Calculated properties

[LDA] Mo1 W1(110) surface (#67), t_film = 9.0 Å: workfunction = 4.53 eV
[GGA-PBEsol] D019 WIr3(0001) surface (#194), t_film = 8.8 Å: workfunction = 5.44 eV